Computed values

Formula  Space group  Method  Plasma energy ħω_p [eV]  rms Fermi velocity ⟨v_F²⟩^(1/2) [×10⁵ m/s]  Product of electrical resistivity ρ and carrier mean free path λ [×10⁻¹⁶ Ω m²]  Plasma frequency along the direction where it is lowest [eV]  Maximum plasma frequency [eV]  Product of resistivity and electron mean free path along the most favourable axis [×10⁻¹⁶ Ω m²]
SrCa2Zn4 intermetallic  Immm  DFT-r2SCAN  4.65  4.98  12.8  4.24  5.19  10.3
Sr2AgIn2  Amm2  DFT-r2SCAN  4.33  6.89  19.0  2.69  5.32  14.0
Ca2Ag3Zn4 intermetallic  Fmmm  DFT-r2SCAN  5.23  7.06  13.8  5.13  5.32  13.5
Sc3RhAl3Si2  P-62m  DFT-r2SCAN  2.77  4.08  27.6  2.76  2.80  23.9